DFT results

With r²SCAN, we obtain for RbKMgSnTe4 in I222 an average bond length from Rb to its 10 closest atoms of 3.750 angstrom.